DFT results

amorphous Sb31Se64S5
functional: r²SCAN+rVV10
remark: a learned potential made the glass
density: 4.974 g/cm³
Young's modulus: 18.7 GPa
mean bond length: 2.589 Å
formation energy: -0.115 eV/atom

Mg₀.₃₆Si₀.₃₅Al₀.₂₉Ox glass
functional: a learned potential
density: 2.680 g/cm³
number density: 80.03 atoms/nm³
mean coordination of the cations: 4.351

amorphous Fe57Co16P16Ni11
functional: r2SCAN
remark: a learned potential made the glass
density: 7.526 g/cm³
mean coordination: 12.3
mean bond length: 2.549 Å
formation energy: -0.0900 eV/atom

Al₀.₄₇Hf₀.₃₆W₀.₁₇Ox glass
functional: r²SCAN with HSE06's shift
remark: a learned potential made the glass
theoretical Tauc gap: 4.07 eV
refractive index at 633 nm: 1.940

Ta₀.₄₅Si₀.₃₃Al₀.₂₂Ox glass
functional: r2SCAN
remark: a learned potential made the glass
theoretical gap with tail states: 3.78 eV

Se₀.₆₂S₀.₂₃Si₀.₁₅ glass
functional: r²SCAN with HSE06's shift
remark: a learned potential made the glass; this method failed a lab check: Tauc gap, between like materials
theoretical Tauc gap: 1.71 eV

glassy Co₀.₆₅B₀.₂Fe₀.₁₅
functional: r2SCAN
remark: a learned potential made the glass
density: 8.162 g/cm³
mean coordination: 12.2
mean bond length: 2.417 Å
formation energy: 0.0153 eV/atom

Se₀.₄₇Sb₀.₃₅Te₀.₁Ge₀.₀₈ glass
functional: r2SCAN
remark: a learned potential made the glass
static dielectric constant: 22.4

Ta₀.₇₅Bi₀.₂₅Ox glass
functional: r²SCAN+rVV10
remark: a learned potential made the glass
density: 7.891 g/cm³
Young's modulus: 75.9 GPa
mean coordination of the cations: 5.67
mean bond length: 2.048 Å
formation energy: -2.71 eV/atom

Te₀.₅Ge₀.₃₅Sb₀.₁₅ glass
functional: r2SCAN
remark: a learned potential made the glass
static dielectric constant: 35.8

Zn₀.₆Ga₀.₄Ox glass
functional: r2SCAN
remark: a learned potential made the glass
static dielectric constant: 11.8

Sb₀.₅₆Te₀.₃₁Si₀.₁₃ glass
functional: r²SCAN with HSE06's shift
remark: a learned potential made the glass
refractive index at 1550 nm: 5.151

silicon-boron-carbon glass (10 at.% Si, 35 at.% B and 55 at.% C, density 2.907 g/cm³)
functional: r²SCAN with HSE06's shift
remark: a learned potential made the glass; this method failed a lab check: refractive index
refractive index at 633 nm: 2.924

zirconium lanthanum oxynitride glass (Zr₀.₇La₀.₃O₁.₃₄₅N₀.₃₃₆)
functional: r2SCAN
remark: a learned potential made the glass
static dielectric constant: 26.4

B₀.₆₅N₀.₃₅ glass (density 2.966 g/cm³)
functional: r²SCAN+rVV10
remark: a learned potential made the glass
Young's modulus: 526 GPa
mean coordination: 4.30
mean bond length: 1.633 Å
formation energy: -0.497 eV/atom
pressure: 6.6 GPa

silicon yttrium aluminum oxynitride glass (Si₀.₅Y₀.₃Al₀.₂O₀.₇N₀.₇)
functional: r²SCAN with HSE06's shift
remark: a learned potential made the glass
theoretical Tauc gap: 4.36 eV
refractive index at 633 nm: 1.968

Hf₀.₅₃Al₀.₂₅Lu₀.₂₂Ox glass
functional: r²SCAN+rVV10
remark: a learned potential made the glass
density: 8.165 g/cm³
Young's modulus: 131 GPa
mean coordination of the cations: 5.89
mean bond length: 2.084 Å
formation energy: -3.62 eV/atom

amorphous Ge8Se59Te33
functional: r2SCAN
remark: a learned potential made the glass
static dielectric constant: 17.5

Ti₀.₇₁Pb₀.₂₉Ox glass
functional: r²SCAN with HSE06's shift
remark: a learned potential made the glass
theoretical Tauc gap: 3.65 eV
refractive index at 633 nm: 2.399

Se₀.₅Te₀.₃₉Ge₀.₁₁ glass
functional: r²SCAN with HSE06's shift
remark: a learned potential made the glass; this method failed a lab check: Tauc gap, between like materials
theoretical Tauc gap: 0.887 eV

Sb₀.₅As₀.₂Te₀.₁₈S₀.₁₂ glass
functional: r²SCAN with HSE06's shift
remark: a learned potential made the glass; this method failed a lab check: Tauc gap, between like materials
theoretical Tauc gap: 0.317 eV

boron aluminum silicon oxynitride glass (B₀.₄₃Al₀.₂₉Si₀.₂₈O₀.₈₂N₀.₅₄₇)
functional: r²SCAN with HSE06's shift
remark: a learned potential made the glass
theoretical Tauc gap: 5.15 eV
refractive index at 633 nm: 1.711

arsenic-antimony-tellurium glass (40 at.% As, 30 at.% Sb and 30 at.% Te)
functional: r²SCAN+rVV10
remark: a learned potential made the glass
density: 5.680 g/cm³
Young's modulus: 25.7 GPa
mean coordination: 2.82
mean bond length: 2.720 Å
formation energy: 0.0818 eV/atom

zinc gallium indium oxide glass (Ga/(Zn+Ga+In) = 0.24, In/(Zn+Ga+In) = 0.08)
functional: r²SCAN with HSE06's shift
remark: a learned potential made the glass
refractive index at 633 nm: 2.022